DFT results

We ran r²SCAN+D3(BJ)-ATM on Y6Ge3Se2S (C2/m) ((001) in-plane biaxial strain of +1.5%) and found that its D(E) averaged from about 0.4 eV below to about 0.4 eV above EF is 0.202 states/eV per atom, its ΔE vs. the undeformed cell is 4.658 meV atom⁻¹ and its avg. in-plane stress (+ = tension) is 2.027 GPa.
When CoYLa (Immm) (under uniaxial strain of +1.6% in the [100] direction) is calculated with r2SCAN, the calculated electronic band gap is 0.00 eV.
We ran PET-OMat-S (machine-learned potential) on ZnCd2Mg3Se6 (P-4m2) and found that its modulus of rigidity (Hill average) is 17.26 GPa, its modulus of elasticity (Hill average) is 46.06 GPa, its C11 is 74.48 GPa, its C12 is 25.29 GPa, its C13 is 39.21 GPa and its C33 is 60.15 GPa.
We ran HSE12s+SOC on K2PtS2 (Immm) and found that its calculated electronic band gap is 2.53 eV.
When AgYNa2I5Br (P1) is calculated with r2SCAN, the modulus of rigidity (Hill average) is 5.16 GPa, the modulus of elasticity (Hill average) is 13.67 GPa, the maximum zone-centre phonon frequency ω_max of the modelled cell is 187.8 cm⁻¹, the Poisson's ratio νH in the Hill approximation is 0.325, the aggregate compressional wave velocity VP is 2.180 km/s and the vt (polycrystal) is 1.109 km/s.
We ran HSE06 on GaCo3Sc2 (R-3m) (under uniaxial strain of -1% in the [1-100] direction) and found that its D(E) averaged from about 0.2 eV below to about 0.2 eV above EF is 0.468 states/eV per atom, its ΔE vs. the undeformed cell is 0.673 meV atom⁻¹ and its uniaxial normal stress (compression negative) is -1.517 GPa.
We ran PBEsol on ordered BaAs2.25P0.75 (P1) and found that its aggregate compressional wave velocity VP is 3.528 km/s, its vt (polycrystal) is 1.945 km/s and its Debye temperature from elastic constants is 215.8 K.
When Sn2AgYS4 (P2/m) (under uniaxial strain of +2% in the [001] direction) is calculated with DD-r²SCANH, the calculated lowest direct bandgap is 1.502 eV.